{"formula": "RuCu₃O₆", "sg": "R-3, no. 148", "case": "Rh atom occupying a Ru lattice site (site 1 of 2), 1 out of 4", "xc": "DFT-r2SCAN", "remark": "doubtful", "substitution energy [eV]": 1.26}
{"formula": "Bi₂Ge₃O₉", "sg": "P6₃/m, no. 176", "case": "Fe atom occupying a Ge lattice site, 1 out of 6", "xc": "r²SCAN+rVV10", "substitution energy [eV]": 2.27}